crystal, case, method, remark, quadrupole coupling C_Q of ⁷¹Ga [MHz]
InGaZnO4 in the amorphous phase, "Ga atom (bonded to 4 O; 3.39 Å from the defect) at an O vacancy holding one H (charge -1; as H on metal; the missing O was bonded to 1 Ga and 2 Zn; nearest metals Ga at 1.7 Å, Zn at 1.9 Å, Zn at 2.1 Å, Ga at 3.2 Å and Ga at 3.6 Å)", HSE06 on r²SCAN geometries, "such values missed their lab check; a learned potential made the glass; it may ionize in a larger cell; metals trap two of the electrons, and in HSE06 such forms are almost never as stable as charge +1", 22.8